Computed values

| Formula | Space group | System | Theory | Result |
|---|---|---|---|---|
| cubic NiSiTe | No. 198 | - | r²SCAN+rVV10 | rigidity modulus 63 GPa; tensile modulus 160 GPa |
| triclinic CuMg(SO4)F | No. 2 | - | r2SCAN | atomic volume 11.7 Å3/atom |
| Ta3GaC2 | P63/mmc | (0001) surface | r2SCAN | r2SCAN molecular adsorption energy of H2O -0.76 eV |
| monoclinic Cu16Zn8Sn8OTe7Se24 | No. 8 | - | HSEsol | calculated energy band gap 0.44 eV |
| tetragonal CsTaTeO6 | No. 91 | elements: metals | r2SCAN | lowest E_f (antisite pair) 0.21 eV |
| cubic CuAu3 | No. 217 | (211) slab | r2SCAN | E_surf 1.04 J/m2 |
| Ti2TaO2N | P-6m2 | - | r2SCAN | D_calc 8.42 g/cc; formation energy ΔE_cp relative to the most competing phases 71 meV/atom; cohesive energy 6.93 eV/atom; electronic DOS g(E_F) 0.14 per eV per atom |
| monoclinic InAsO4 | No. 12 | - | r²SCAN+rVV10 | electron effective mass for density of states calculations 0.27 m₀; valence-band DOS effective mass 4.18 m₀; minimum CB to CB+1 separation ΔE_min around the CBM 2.80 eV; smallest principal value of the conduction-band effective mass tensor 0.27 m₀; effective electron mass m_n* in the direction of largest mass 0.29 m₀; abs(E_c↑ − E_c↓) 0.00 eV |